RuNbO₄ in Cmmm was studied in r²SCAN, where its ΔHf equals -2.0 eV per atom. Within HSE, BeZnSi₂P₄ in I-4 is found to have a calculated direct gap Eg^dir of 1.97 eV, a volumetric mass density of 2.97 g/cm3 and a formation energy with respect to competing phases of 14 meV atom⁻¹. The (11-25) surface of W₅N₆ in P6₃/mcm was studied in r²SCAN, where its E_surf equals 2.1 J/m^2. HgGa₄Sb₄Te in R3m (temperature: 300) was studied in Boltzmann equation in the hybrid HSE06 (remark: k-mesh untested), where its direction-averaged lattice thermal conductivity κ_lat at 300 K from the HSE06 phonon BTE equals 4.57 W/m·K, its phonon thermal conductivity κph in the direction where it is lowest, from the Boltzmann equation with HSE06 at 300 K equals 1.86 W/m·K and its highest-to-lowest directional ratio of lattice thermal conductivity κl at 300 K obtained by solving the BTE with HSE06 equals 3.18. Within r²SCAN, Ti₇Sn₃H₂ in Cmmm (remark: the magnetic order is undecided) is found to have a max. atomic moment of 0.51 μ_B, a magnetization of 0.00 T, an absolute value of the spin polarization at EF of 0.00 % and a ferromagnetic stabilization energy relative to the lowest competing magnetic order of -3 meV per magnetic atom. Ag₂CuRuO₄ in P2/m was studied in r2SCANh, where its volume per atom equals 13 Å³/atom. Within r2SCAN+rVV10, orthorhombic InS in Pnnm is found to have a r2SCAN Boltzmann-transport lattice thermal conductivity κl along the best-conducting direction at 300 K of 8.41 W/m·K. Within HSE, AgCd₂AlS₄ in Pmn2₁ is found to have a volume per atom of 23 Å³/atom. Within r2SCAN+U, Ni₄TiGeO₈ in F-43m (remark: without scattering by spins) is found to have an a-axis lattice thermal conductivity κ_lat at 300 K (r2SCAN+U, phonon BTE) of 26.46 W/m·K, a lattice thermal conductivity along the b axis at 300 K (BTE, r2SCAN+U) of 26.46 W/m·K, a lattice thermal conductivity along the c axis at 300 K (BTE, r2SCAN+U) of 26.46 W/m·K, a phonon thermal conductivity κph in the direction where it is highest, from the Boltzmann equation with r2SCAN+U at 300 K of 26.46 W/m·K and an average lattice thermal conductivity of the isotopically pure crystal at 300 K (BTE, r2SCAN+U) of 27.05 W/m·K. Y₇In₃N₂ in I4/mmm (temperature: 300) was studied in r²SCAN (remark: without scattering by electrons; metallic, and in good metals electrons carry most of the heat; the lattice part leaves out scattering by electrons, so may be too high), where its r2SCAN Boltzmann-transport lattice thermal conductivity κl along the best-conducting direction at 300 K equals 7.47 W/m·K, its isotope-pure κph at T = 300 K, averaged over directions (BTE, r2SCAN) equals 5.74 W/m·K, its lattice contribution to the thermal conductivity along a at 300 K (Boltzmann transport, r2SCAN functional) equals 7.47 W/m·K, its lattice thermal cond. κ_latt ∥ b (T = 300 K, r2SCAN, Boltzmann eq.) equals 7.47 W/m·K and its κL along c at 300 K (r2SCAN-BTE) equals 2.26 W/m·K. Within r2SCAN+rVV10, PrCu₂Sn₂ in I4/mmm is found to have a ΔHf of -0.5 eV per atom. LuInO₃ in P6₃cm was studied in HSE, where its volume per atom equals 14 Å³/atom. Within r²SCAN, Sc₂O₂Se in P-3m1 is found to have an ε∞ (r2SCAN) of 6.49. Within r2SCAN+rVV10, CsPrS2 in P63/mmc (remark: 4f moments left out) is found to have a total magnetic moment per atom of 0.0 μ_B/atom. The (201) surface of pyrite-type RhSe₂ was studied in r²SCAN, where its workfunction equals 5.0 eV. Within r²SCAN, Ruddlesden–Popper Na₂Gd₂Ti₃O₁₀ is found to have a calculated band-gap energy of 2.6 eV.